DFT results

| Crystal | Space group | Case | Functional | Remark | Vacuum work function [eV] |
|---|---|---|---|---|---|
| MnPt6Zn5(010) surface | Cmmm, orthorhombic | 6.0 Å slab | DFT (PBEsol) | not the ground state | 4.86 |
| MgSc4Ag | P4/mmm | (110) surface, 9.2 Å film | HSE06 hybrid DFT | - | 3.02 |
| Ni2SnSb | P-6m2 | (11-20) surface, 9.8 Å film | DFT-LDA | - | 4.89 |
| Mg2ScSn3(100) surface | Cmmm, orthorhombic | 9.0 Å slab | HSE06 hybrid DFT | - | 3.89 |
| Mg3IrAu2 | P4/mmm | (110) surface, 4.4 Å film | HSE06 hybrid DFT | - | 3.62 |
| Pt3Se4Te2 | - | vanadium incorporated on the Pt sublattice (next to 3 Se and 3 Te) in a sheet, substitution level 1/9 | DFT-LDA | doubtful | 4.95 |
| Ti2Ni3Cu3(10-10) surface | R32, rhombohedral | 7.8 Å slab | HISS | - | 4.28 |
| TiWSi4(001) surface | C2/m, monoclinic | 14.1 Å slab | optPBE-vdW | - | 4.76 |
| TiRhGe | - | (11-20)-oriented film, approximately 9 Å thick, indexed in the ordered unit cell, with Ir on the outermost Rh sites | r2SCAN meta-GGA | - | 4.60 |
| Ir2Co(100) surface | C2/m, monoclinic | 9.3 Å slab | r²SCAN+rVV10 | - | 5.06 |
| LaYBC2(100) surface | I4mm, tetragonal | 7.5 Å slab | DFT (PBEsol) | doubtful: the cells may differ in a second way, such as a distortion that only some of them made, so their differences needn't come from the stated change | 3.53 |
| Sc5In4Ga(101) surface | P4/mmm, tetragonal | 9.4 Å slab | HSEsol | - | 3.64 |
| Pd2AuGa2 | P4/mbm | (100) surface, 10.7 Å film | r2SCAN meta-GGA | - | 4.84 |
| Cu4Al(10-10) surface | P-3m1, trigonal | 9.1 Å slab | DFT-LDA | - | 4.69 |
| BaAg2InSn(010) surface | Imm2, orthorhombic | 9.6 Å slab | DFT (PBEsol) | - | 3.40 |
| Ta2Mn(001) surface | I4/mmm, tetragonal | 19.3 Å slab | HSE06 hybrid DFT | - | 4.38 |
| V4Mo5(110) surface | I4/mmm, tetragonal | 19.4 Å slab | HSEsol | - | 4.79 |
| RhPt5(110) surface | P4/mmm, tetragonal | 5.8 Å slab | r2SCAN meta-GGA | - | 5.64 |
| La6NO5(010) surface | C2/m, monoclinic | 5.4 Å slab | r2SCAN meta-GGA | - | 2.62 |
| Ba3Pd2Zn4(001) surface | C2/m, monoclinic | 8.8 Å slab | DFT-LDA | - | 2.21 |
| Rh8Ni(001) surface | I4/mmm, tetragonal | 3.8 Å slab | HSE06 hybrid DFT | - | 5.13 |
| Zr2Mo3Si4(010) surface | P2_1/c, monoclinic | 13.4 Å slab | HSE06 hybrid DFT | - | 3.62 |
| WMo2O8 | P-3m1 | sheet, 2 layers | MS1 | - | 5.89 |
| Ru4Ir4Ni(001) surface | I4/mmm, tetragonal | 5.6 Å slab | r2SCAN meta-GGA | - | 5.12 |